Simulation summary

* initially bare Pt(111), after adsorbing 22.5 H per nm², 0.80 nm² cell: r2SCAN+rVV10 (remark: a rebuilt layer, which a real surface needn't reach; from a provisional projection; r2SCAN+rVV10's magnetism here may be an artefact) mean ICOHP per H–Pt bond, added H with 1 Pt neighbours -3.69 eV, ICOBI bond index of the H–Pt bonds, averaged over added H with Pt coordination number 1 0.61
* underdense amorphous InGaZnO₄ of density 5.53 g/cm³, In atom (bonded to 6 O; 3.75 Å from the defect) at an O vacancy holding one H (charge -1; as H on metal; the missing O was bonded to 2 In and 1 Zn; nearest metals Zn at 1.7 Å, In at 1.7 Å, In at 2.3 Å, Zn at 3.2 Å and In at 3.3 Å): HSE06 on r2SCAN geometries (remark: such values missed their lab check, which had only other elements; a learned potential made the glass; metals trap two of the electrons, and in HSE06 such forms are almost never as stable as charge +1) ¹¹⁵In nuclear quadrupole coupling constant (C_Q) 238 MHz
* Ru₂Al₃ (I4/mmm), randomly placed Ru vacancies, 30% of Ru sites, equivalent to 12.0 per 100 total lattice sites: LDA on PBEsol geometries density of states at the Fermi level 0.35 states/(eV atom)
* layered hexagonal (held flat) GaN with Mg on 25% of the cation sites and Nb on 12.5% of the cation sites, stress-free, one quasi-random Ga30Mg12Nb6N48 cell: HSE06 on r2SCAN+rVV10 geometries (remark: this method missed its lab check) calculated band gap (counting any defect levels) 2.0 eV
* the reaction cyclo[CH(O)CH2CHCHCHCHCH2CH]* → cyclo[C(O)CH2CHCHCHCHCH2CH]* + H* on Cu(111): harmonic transition-state theory on r2SCAN+rVV10//rev-vdW-DF2 (remark: the same calculation in rev-vdW-DF2 missed its lab check on barriers) log10(k_f/s⁻¹) at 200 °C 6.5, log10(k_f/s⁻¹) at 300 °C 7.9, log10(k_f/s⁻¹) at 400 °C 8.8, log10 of the backward rate constant in site⁻¹ s⁻¹ at 300 °C and unit coverages 2.1
* gaseous SnH(OMe)3⁻, doublet, anion of: hydridotrimethoxotin: ωB97X-D3(BJ) Sn partial atomic charge (Hirshfeld) 0.38 e, net Hirshfeld charge on the single-atom hydrogen ligand of the central tin -0.13 e, lowest Hirshfeld charge on a single methoxo ligand -0.43 e, maximum methoxo ligand charge (Hirshfeld) -0.38 e, Hirshfeld atomic spin population of tin 0.56, net Hirshfeld spin population at the lone H ligand of the central Sn 0.05
* fragmentation of surface-bound Ni(cyclo[C(CHCH₃)CHCHCHCH]) into Ni and cyclo[C(CHCH₃)CHCHCHCH] adsorbates on silicon-terminated NiSi₂(111): harmonic transition-state theory on rev-vdW-DF2 (remark: this method missed its lab check on barriers; a bond is so stretched that an adsorbate may be little more than its pieces) log10(k_f/s⁻¹) at 200 °C 11.7, log10(k_f/s⁻¹) at 300 °C 11.8, log10(k_f/s⁻¹) at 400 °C 11.9
* interstitial hydrogen in amorphous indium gallium oxide (In:Ga = 1:1), structure 1, 180 atoms per cell, E_F = E_C, μ = ½E(H₂): HSE06 (remark: a learned potential made the glass; not checked against measurements) formation energy at the most stable site in charge state +1 -1.13 eV, ΔE_f(q = -1) at the lowest-energy site, with q = -1 limited to the hydride 0.84 eV